Simulation summary

Q: What does r2SCAN+rVV10 give for a Janus monolayer of SnS-type Si₂STe with the SiS half above and the SiTe half below (homogeneous polarization reversal with the lattice held fixed) (remark: not checked against measurements; the gap closes away from the polar form, so it's sensitive to the k-mesh)?
A: The transition barrier between opposite polarization states is 540.69 meV per 4-atom cell.

Q: What does HSE06 on r2SCAN+rVV10 geometries give for a Janus monolayer of SnS-type Sn₂SeTe with the SnSe half above and the SnTe half below (homogeneous polarization reversal with the lattice held fixed) (remark: not checked against measurements; not at this method's own saddle)?
A: The transition barrier between opposite polarization states is 70.32 meV per 4-atom cell.